DFT results

We ran LDA (VWN) on HfTiSe2Te2 in P2/m (-2% uniaxial strain along [010]) and found that its DOS within ~0.2 eV of EF is 0.325 states/eV per atom.
When tetragonal ordered Ta0.5Nb0.5Mn in P4/mmm is calculated with BEEF-vdW, the DOS within ~0.2 eV of EF is 0.308 states/eV per atom, the Fermi-surface average of vF is 4.668 10⁵ m/s, the Voigt–Reuss–Hill shear modulus is 106.9 GPa, the modulus of elasticity (Hill average) is 277.5 GPa, the stiffness matrix element C11 is 447.9 GPa and the stiffness matrix element C12 is 122.1 GPa.
We ran r2SCAN on trigonal Sc2PdAl6 in P-3m1 (on the lattice of Y2PdAl6) and found that its DOS within ~0.2 eV of EF is 0.480 states/eV per atom.
We ran r2SCAN on tetragonal Pb4SbBiO in I4mm and found that its DOS within ~0.2 eV of EF is 0.166 states/eV per atom.
When tetragonal Ru2CuAl in P4/mmm (on the lattice of Pt2CuAl) is calculated with WC, the DOS within ~0.2 eV of EF is 1.123 states/eV per atom and the Fermi-surface average of vF is 3.242 10⁵ m/s.
When rhombohedral Mo2CGe in R3m (on the lattice of V2CGe) is calculated with r2SCAN, the DOS within ~0.2 eV of EF is 0.510 states/eV per atom, the Fermi-surface average of vF is 5.241 10⁵ m/s, the unscreened plasma energy averaged over polarisation directions is 6.144 eV, the in-plane Drude plasma frequency is 6.362 eV, the free-carrier plasma energy in the c direction is 5.685 eV and the (ρλ)_avg over directions is 7.961 10⁻¹⁶ Ω m².
When tetragonal HfZr2Ru3 in P4/mmm (-3% uniaxial strain along [001]) is calculated with PBEsol, the DOS within ~0.2 eV of EF is 0.306 states/eV per atom, the strain energy per atom is 15.20 meV/atom and the uniaxial stress (tension positive) is -9.878 GPa.
We ran r2SCAN+rVV10 on tetragonal LaFe2Ga2 in I4/mmm and found that its DOS within ~0.2 eV of EF is 0.775 states/eV per atom, its spin polarization near the Fermi level is -18.67 % and its max. atomic spin moment ms is 2.860 μ_B.
We ran HISS+SOC on YScSe2 in P4/mmm and found that its DOS within ~0.2 eV of EF is 0.468 states/eV per atom and its Fermi-surface average of vF is 7.885 10⁵ m/s.
When trigonal Fe2Co3Ge in P-3m1 is calculated with vdW-DF-cx, the DOS within ~0.2 eV of EF is 1.014 states/eV per atom, the spin polarization near the Fermi level is -64.52 % and the max. atomic spin moment ms is 2.764 μ_B.
We ran HISS on cubic AuZn3 in Pm-3m and found that its DOS within ~0.2 eV of EF is 0.194 states/eV per atom and its Fermi-surface average of vF is 15.93 10⁵ m/s.
We ran LDA on tetragonal MgLaPd2Si in I-4m2 (on the lattice of MgLaPd2Ga) and found that its DOS within ~0.2 eV of EF is 0.725 states/eV per atom.